We ran PBEsol+D3(BJ) on B1 Ga1 P2 (P-4m2, #115) (cell parameters taken from InBP2) and found that its frequency of the lowest Γ-point optical mode (negative values denote imaginary frequencies) is 171.1 cm-1.

When Al2 Pd1 Ru1 (P4/mmm, #123) is calculated with GGA-PBE, the density of states at the Fermi level is 0.199 states/eV per atom and the mean magnitude of the group velocity on the Fermi surface is 7.814 10⁵ m/s.

When C4 Hf1 Nb1 Ta2 (Cm, #8) is calculated with GGA-PBEsol, the mean density of states in a window of roughly ±0.2 eV centred on E_F is 0.298 states/eV per atom.

We ran rev-vdW-DF2 on F2 H4 N2 Sn1 (C2/m, #12) (strained +0.75% in shear between [001] and [010]) and found that its E(ε) − E(0) is 0.006 meV per atom and its τ is 0.033 GPa.

We ran GLLB-SC on Pb1 Se2 Zn1 (P3m1, #156) and found that its electron effective mass m* is 0.40 m_0.

When Mg2CdCaSe4 (Cm) (+3% biaxial strain in the (001) plane, other dimensions held) is calculated with GLLB-SC, the harmonic average of the effective mass of holes over crystal directions is 0.922 m_0.

When Al8 Cu3 Rh1 (C2, #5) is calculated with GGA-PBE (remark: doubtful: it includes the strain energy of another functional's geometry), the formation energy from the elements is -0.30 eV per atom.

When SnSi6Ge7 (R3) (-1.6% biaxial strain in the (0001) plane) is calculated with PET-OMat-S (machine-learned potential), the E(ε) − E(0) is 6.254 meV per atom and the mean biaxial stress (tension positive) is -2.798 GPa.